Calculated properties

Calculations on Mg on the Si site paired with N on the C site in 4H-SiC (4H polytype, charge +1, spin 1, on the hexagonal site of C and the quasi-cubic site of Si, about Cs symmetry, nucleus: C with 3 Si at 1.85 to 1.86 Å and 1 Mg at 2.14 Å, 3.4 Å from the atom with the most spin) with HSE06 yield a principal ¹³C hyperfine value (smallest in size) of 2.18 MHz, a principal ¹³C hyperfine value (middle in size) of 3.47 MHz, a principal ¹³C hyperfine value (largest in size) of 52.6 MHz and a core-polarization part of the isotropic ¹³C hyperfine coupling of -19.6 MHz.